Simulation summary

With r2SCAN-L, we obtain for AlInBi4Se8 [P2/m] (+1% uniaxial strain along [100]) a computed VBM–CBM gap of 0.00 eV.
Calculations on H6 Rh1 Y1 [R-3m, No. 166] with PBE0 yield a computed minimum direct band gap of 3.674 eV.
With DFT-HSE06, we obtain for As1 Pb1 [C2/m, No. 12] a computed VBM–CBM gap of 0.00 eV.
With r2SCAN-L, we obtain for Al1 O3 Si1 [P-31m, No. 162] (+0.5% biaxial strain parallel to (0001)) an average volume per atom of 10.8 Å3/atom.